{"compound": "Hg2SeTe", "space_group": "P3m1", "system": "+1.5% uniaxial strain along [1-100]", "method": "GGA-PBEsol", "volume [A^3/atom]": 32}
{"compound": "ordered Cs₀.₂₅K₀.₇₅Cl", "space_group": "Cmmm", "system": "(010) in-plane biaxial strain of +3%", "method": "r²SCAN", "lowest optical phonon frequency at Γ (imaginary shown as negative) [cm-1]": 43.62}
{"compound": "AuW₅", "space_group": "Cmmm", "system": "keeping the Ta₅Au lattice", "method": "HSE", "average DOS within approximately ±0.2 eV of the Fermi level [states/eV per atom]": 0.404}
{"compound": "tellurium dioxide", "space_group": "Fdd2", "system": "(001) in-plane biaxial strain of +1%", "method": "r²SCAN", "unit-cell parameter a [Å]": 8.288, "b-axis length [Å]": 10.49, "lattice constant c [Å]": 4.454, "density [g cm⁻³]": 5.474, "⟨dNN⟩ [Å]": 1.884, "shortest Te nearest-neighbour distance [Å]": 1.884, "measured": "unstrained TeO2 (paratellurite, P41212): density 6 g/cm³ (293 K)"}
{"compound": "Fe₄VMg", "space_group": "F4̄3m", "method": "PET-OMat-S (machine-learned potential)", "formation energy [eV per atom]": 0.0}
{"compound": "ordered Mg₀.₂₅Cd₀.₂₅Zn₀.₅O", "space_group": "I4̄m2", "method": "r²SCAN", "effective mass of electrons [m0]": 0.22}
{"compound": "ordered CdS₀.₅Se₀.₂₅Te₀.₂₅", "space_group": "P4mm", "method": "GGA-PBEsol", "formation energy [eV per atom]": -0.4}
{"compound": "Tl₂HSeBr", "space_group": "P2₁/m", "system": "(001) biaxial strain, ε∥ = +2.4%, ε⊥ = 0", "method": "r²SCAN+rVV10", "ΔE vs. the undeformed cell [meV/atom]": 3.811, "direction-averaged in-plane stress σip (positive for tension) [GPa]": 0.881}